First-principles data

| crystal | case | functional | remark | E_des of the gaseous product [eV] |
|---|---|---|---|---|
| amorphous Si3N4 with 4.3 NH2 and 4.3 NH per nm² | etch step (*N)2SiF2 + HF(g) + NH3(g) → (*N)SiF3 + *NH + NH3(g) (HF breaking the Si-N back bond, with NH3 as the proton's relay; once the site has reacted with 1 HF), at the Si that starts bonded to F at 1.59, F at 1.60, N at 1.71 and N at 1.73 Å, whose 1.71 Å bond breaks, 1.16 nm² cell | RPBE//r2SCAN+rVV10 | not checked against measurements; a better way to the gas may need less; its edge-sharing tetrahedra may be unusually reactive; one patch of a glass that a learned potential made; one site of one small amorphous model; the surface is metastable, as it has a lower form | -0.03 |